Simulation summary

* oxygen vacancy with incorporated chlorine near the interface between amorphous Al<sub>2</sub>O<sub>3</sub> and the amorphous SiO<sub>2</sub> beneath it, 0.6 Å into the amorphous Al2O3 from interface 1: HISS (remark: one site in one model; includes a wider rearrangement of the stack; its depth differs with its charge; the same calculation in HSE06 missed its lab check) +1/-1 CTL referenced to the VBM of amorphous Al<sub>2</sub>O<sub>3</sub> 4.74 eV